Calculated properties

Pd4Ag5Sn3 (P3m1, trigonal), bismuth at the tin position (next to 6 Ag and 6 Sn), 1 in 12 by BEEF-vdW (remark: doubtful: it includes the strain energy of another functional's geometry) -> energy of substitution 0.24 eV